First-principles data

| Crystal | Case | Functional | Remark | C_Q(¹⁷O) [MHz] | Asymmetry ηQ of the quadrupole coupling tensor |
|---|---|---|---|---|---|
| InGaZnO4 with an amorphous structure | O atom (bonded to 1 Ga and 3 Zn; to 1 Ga and 2 Zn without the defect; 2.20 Å from the defect) at an O vacancy (charge +2; the missing O was bonded to 2 In and 2 Zn; nearest metals Zn at 2.0 Å, In at 2.2 Å, In at 2.5 Å, Zn at 2.6 Å and Ga at 3.1 Å) | r²SCAN | such values missed their lab check; a learned potential made the glass; includes a lasting rearrangement of the glass | 1.85 | 0.36 |